Simulation summary

Within HSE06 on r2SCAN geometries, an O atom (bonded to 1 In, 2 Ga and 1 Zn at 1.90 to 2.34 Å) in non-crystalline InGaZnO4 formed by cooling at 3 kelvin per picosecond (melt-quench model no. 7, without defects) (remark: such values missed their lab check; a learned potential made the glass) is found to have an oxygen-17 quadrupolar coupling C_Q of -0.79 MHz.